Within WC, Mn2PtGe (P4/mmm) is found to have a net magnetic moment of 1.57 μB/atom.
Tb2O2S (P-3m1, No. 164) was studied in GGA-PBEsol, where its net magnetic moment equals 2.40 μB/atom.
beryllium manganese telluride (BeMn3Te4) (Cm, No. 8) was studied in r²SCAN, where its net magnetic moment equals 0.00 μB/atom.
RhNi7 (Fm-3m) was studied in rSCAN, where its net magnetic moment equals 0.75 μB/atom.